DFT results

We ran optPBE-vdW on W substituting for Ti (site 2 of 2) in Ti3NbGe8 in C222 (1 in 6) and found that its DOS within ~0.4 eV of E_F is 0.401 states/eV per atom.
When the (100) surface of ZnTa2O6 in P42/mnm (4.7 Å film) is calculated with HSE06, the surface energy is 0.91 J/m².
When the (100) surface of FePtCu2 in I-4m2 (3.7 Å film) is calculated with HSE06, the DOS within ~0.2 eV of E_F is 0.220 states/eV per atom and the largest on-site spin moment is 3.582 μB.
We ran HSEsol on tantalum nickel aluminum germanide (Ta2Ni4AlGe5) in No. 139 and found that its volume is 13.3 Å³ per atom.